{"formula": "In4Sb3P", "sg": "P-43m", "xc": "r²SCAN", "compression modulus [GPa]": 48}
{"formula": "Bi1 Ca1 O6 Sb1", "sg": "P312, #149", "xc": "MACE-MPA-0 (machine-learned potential)", "compression modulus [GPa]": 92}
{"formula": "Sc3Hf4Zr4", "sg": "Immm", "xc": "PBEsol", "compression modulus [GPa]": 85}
{"formula": "Mg1 Pb1 S1 Se1", "sg": "P-6m2, #187", "xc": "PET-OMat-S (machine-learned potential)", "compression modulus [GPa]": 55}
{"formula": "Ge3 Ni2 O8", "sg": "C2/m, #12", "xc": "MACE-MPA-0 (machine-learned potential)", "compression modulus [GPa]": 137}
{"formula": "Hf1 Te1", "sg": "P4/nmm, #129", "xc": "BEEF-vdW", "compression modulus [GPa]": 43}
{"formula": "Ge2 Mo3 Si4", "sg": "I4/mmm, #139", "xc": "PBEsol", "compression modulus [GPa]": 206}
{"formula": "F1 La2 N1 Se1", "sg": "C2/m, #12", "xc": "PBEsol", "compression modulus [GPa]": 63}
{"formula": "Mo4 Ta3", "sg": "R-3m, #166", "xc": "EAM (force field)", "compression modulus [GPa]": 228}
{"formula": "La2YBiTe2", "sg": "C2", "xc": "PET-OMAD-S (machine-learned potential)", "compression modulus [GPa]": 57}
{"formula": "Ge1 Hf2 Si3 Ta4", "sg": "Amm2, #38", "xc": "PET-MAD-S 1.6 (machine-learned potential)", "compression modulus [GPa]": 165}
{"formula": "Co6 Ti5 Zn1", "sg": "Immm, #71", "xc": "r²SCAN", "compression modulus [GPa]": 164}